{"compound": "gas-phase reaction PdMe2(cod) → PdMe(cod) + Me", "system": "cod: 1,5-cyclooctadiene", "method": "a collision-limit estimate on CCSD(T)//PBE0-D3(BJ)", "remark": "not checked against measurements", "log10 k_∞ (s⁻¹), upper bound, 200 °C": -8.2, "log10 k_∞ (s⁻¹), upper bound, 300 °C": -3.4, "log10 k_∞ (s⁻¹), upper bound, 400 °C": -0.1}
{"compound": "gas-phase oxidative addition IrCp(CO) + SiH4 → IrH(SiH3)Cp(CO)", "method": "CCSD(T)//ωB97X-D3(BJ)", "remark": "the same calculation in ωB97M-V missed its lab check on transition metals' reaction enthalpies; strong spin-orbit coupling is left out", "ΔH of reaction at 298 K [kJ mol⁻¹]": -305.0}